Formula  Method  Remark  Result  lab value
PrCd(100) (Pm$\bar{3}$m)/HfO$_2$(001) (P4$_2$/nmc) interface  r2SCAN+rVV10 with HSE06 band edges  this method failed a lab check: a barrier's change between two metals on one substrate; 4f levels left out  E$_c$ − E$_F$ at the interface 1.29 eV; E$_F$ − E$_v$ at the interface 5.01 eV  -
ZrB$_2$(11$\bar{2}$0) (P6/mmm)/HfO$_2$(001) (P4$_2$/nmc) interface  r2SCAN+rVV10 with HSE06 band edges  this method failed a lab check: a barrier's change between two metals on one substrate  E$_c$ − E$_F$ at the interface 2.14 eV; E$_F$ − E$_v$ at the interface 4.17 eV  -
GdB$_6$ in contact with 3C-SiC(100)  r2SCAN with HSE06 band edges  this method failed its lab check; 4f levels left out  E$_c$ − E$_F$ at the interface 1.05 eV; E$_F$ − E$_v$ at the interface 1.17 eV  -
TiPt$_8$ in contact with AlGaAs$_2$(001)  r2SCAN with HSE06 band edges  this method failed its lab check  E$_c$ − E$_F$ at the interface 1.02 eV; E$_F$ − E$_v$ at the interface 0.72 eV  -
La5Si3 on Si(001), with segregated Sb  r2SCAN with HSE06 band edges  this method failed its lab check  E$_c$ − E$_F$ at the interface 0.26 eV; E$_F$ − E$_v$ at the interface 0.86 eV  -
Ho in contact with AlSb(110)  r2SCAN with HSE06 band edges  this method failed a lab check: a barrier's change between two contacts on one III–V crystal; this method failed a lab check: a barrier's change between two nitrides or other such compounds on Si or Ge; 4f levels left out  E$_c$ − E$_F$ at the interface 0.70 eV; E$_F$ − E$_v$ at the interface 0.87 eV  -
Al(100) (Fm$\bar{3}$m)/AgYTe$_2$(001) (P$\bar{4}$2$_1$m) interface  r2SCAN+rVV10 with HSE06 band edges  this method failed a lab check: a barrier's change between two metals on one substrate  E$_c$ − E$_F$ at the interface 0.49 eV; E$_F$ − E$_v$ at the interface 0.95 eV  -
Mo on β-Ga2O3(001)  r2SCAN with HSE06 band edges  this method failed its lab check  E$_c$ − E$_F$ at the interface 0.47 eV; E$_F$ − E$_v$ at the interface 3.72 eV  -
PtZn in contact with α-Ga$_2$O$_3$(0001)  r2SCAN with HSE06 band edges  this method failed its lab check  E$_c$ − E$_F$ at the interface 1.24 eV; E$_F$ − E$_v$ at the interface 3.39 eV  -
Cr$_3$Si in contact with CdSe(000$\bar{1}$)  r2SCAN with HSE06 band edges  this method failed a lab check: a barrier's change between two contacts on one III–V crystal; this method failed a lab check: a barrier's change between two nitrides or other such compounds on Si or Ge  E$_c$ − E$_F$ at the interface 0.04 eV; E$_F$ − E$_v$ at the interface 1.37 eV  -
IrO$_2$ in contact with 4H-SiC(0001)  r2SCAN with HSE06 band edges  this method failed its lab check  E$_c$ − E$_F$ at the interface 1.49 eV; E$_F$ − E$_v$ at the interface 1.65 eV  IrO2 on SiC (4H): Schottky barrier for electrons 1.64 eV (298 K, as-deposited contact, zero-bias apparent barrier, I-V)
HfIr$_3$ in contact with 3C-SiC(110)  r2SCAN with HSE06 band edges  this method failed its lab check  E$_c$ − E$_F$ at the interface 0.78 eV; E$_F$ − E$_v$ at the interface 1.44 eV  -
Tc(10$\bar{1}$0) (P6$_3$/mmc)/SrBi$_2$Ta$_2$O$_9$(110) (Cmc2$_1$) interface  r2SCAN+rVV10 with HSE06 band edges  this method failed a lab check: a barrier's change between two metals on one substrate  E$_c$ − E$_F$ at the interface 0.29 eV; E$_F$ − E$_v$ at the interface 3.44 eV  -
Lu$_3$Si$_5$ in contact with Si(111), with interfacial As  r2SCAN with HSE06 band edges  this method failed its lab check  E$_c$ − E$_F$ at the interface 0.15 eV; E$_F$ − E$_v$ at the interface 0.97 eV  -
monolayer antimonene in contact with Ag(110)  r2SCAN+rVV10 with HSE06 band edges  this method failed a lab check: a barrier's change between two contacts, against spectra  E$_c$ − E$_F$ at the interface 0.629 eV; E$_F$ − E$_v$ at the interface 0.84 eV  -
Pb(001) on HfGeO4(112) (scheelite structure)  r2SCAN+rVV10 with HSE06 band edges  -  E$_c$ − E$_F$ at the interface 2.84 eV  -
Tb in contact with SiGe(110)  r2SCAN with HSE06 band edges  4f levels left out  E$_c$ − E$_F$ at the interface 0.55 eV; E$_F$ − E$_v$ at the interface 0.49 eV  -
NiAl in contact with InP(110)  r2SCAN with HSE06 band edges  this method failed a lab check: a barrier's change between two contacts on one III–V crystal; this method failed a lab check: a barrier's change between two nitrides or other such compounds on Si or Ge  E$_c$ − E$_F$ at the interface 0.20 eV; E$_F$ − E$_v$ at the interface 1.14 eV  -
TaRu in contact with GaAs(100)  r2SCAN with HSE06 band edges  this method failed its lab check  E$_c$ − E$_F$ at the interface 0.69 eV; E$_F$ − E$_v$ at the interface 0.54 eV  -
V$_3$Ir in contact with ZnO(0001)  r2SCAN with HSE06 band edges  this method failed its lab check  E$_c$ − E$_F$ at the interface -0.33 eV; E$_F$ − E$_v$ at the interface 2.83 eV  -
ZrSi$_2$(001) (Cmcm)/In$_5$Cl$_9$(01$\bar{1}$2) (R$\bar{3}$c) interface  r2SCAN+rVV10 with HSE06 band edges  this method failed a lab check: a barrier's change between two metals on one substrate  E$_c$ − E$_F$ at the interface 1.11 eV; E$_F$ − E$_v$ at the interface 2.57 eV  -
TiAl in contact with InAlP$_2$(110)  r2SCAN with HSE06 band edges  this method failed a lab check: a barrier's change between two contacts on one III–V crystal; this method failed a lab check: a barrier's change between two nitrides or other such compounds on Si or Ge  E$_c$ − E$_F$ at the interface 0.75 eV; E$_F$ − E$_v$ at the interface 1.48 eV  -
PtAl$_2$ in contact with AlSb(001)  r2SCAN with HSE06 band edges  this method failed its lab check  E$_c$ − E$_F$ at the interface 0.69 eV; E$_F$ − E$_v$ at the interface 0.88 eV  -
ZnTiO$_3$(10$\bar{1}$4) (ilmenite structure) covered by Ag(001)  r2SCAN+rVV10 with HSE06 band edges  -  E$_c$ − E$_F$ at the interface 1.10 eV  -
NbO(100) (Pm$\bar{3}$m)/ZrO$_2$(001) (P4$_2$/nmc) interface  r2SCAN+rVV10 with HSE06 band edges  this method failed a lab check: a barrier's change between two metals on one substrate  E$_c$ − E$_F$ at the interface 1.17 eV; E$_F$ − E$_v$ at the interface 4.53 eV  -
monolayer SnS$_2$ in contact with Al(100)  r2SCAN+rVV10 with HSE06 band edges  the sheet didn't stay whole; this method failed a lab check: a barrier's change between two contacts, against spectra  E$_c$ − E$_F$ at the interface 0.041 eV; E$_F$ − E$_v$ at the interface 2.422 eV  -
Cmcm HfGe2(010) on R-3m AgScO2(0001)  r2SCAN+rVV10 with HSE06 band edges  this method failed a lab check: a barrier's change between two metals on one substrate  E$_c$ − E$_F$ at the interface 2.25 eV; E$_F$ − E$_v$ at the interface 1.27 eV  -
Rh in contact with GaP(100)  r2SCAN with HSE06 band edges  this method failed a lab check: a barrier's change between two contacts on one III–V crystal; this method failed a lab check: a barrier's change between two nitrides or other such compounds on Si or Ge  E$_c$ − E$_F$ at the interface 1.32 eV; E$_F$ − E$_v$ at the interface 0.91 eV  -
Al in contact with β-Ga$_2$O$_3$(100)  r2SCAN with HSE06 band edges  this method failed its lab check  E$_c$ − E$_F$ at the interface -0.26 eV; E$_F$ − E$_v$ at the interface 4.45 eV  -
HfSiS(001) (P4/nmm)/MgIn$_2$S$_4$(100) (Fd$\bar{3}$m) interface  r2SCAN+rVV10 with HSE06 band edges  this method failed a lab check: a barrier's change between two metals on one substrate  E$_c$ − E$_F$ at the interface 0.12 eV; E$_F$ − E$_v$ at the interface 2.60 eV  -
Hf$_2$Pd in contact with Ge(100)  r2SCAN with HSE06 band edges  this method failed its lab check  E$_c$ − E$_F$ at the interface 0.57 eV; E$_F$ − E$_v$ at the interface 0.09 eV  -
TaPt$_2$ in contact with GaN(10$\bar{1}$0)  r2SCAN with HSE06 band edges  this method failed its lab check  E$_c$ − E$_F$ at the interface 1.09 eV; E$_F$ − E$_v$ at the interface 2.07 eV  -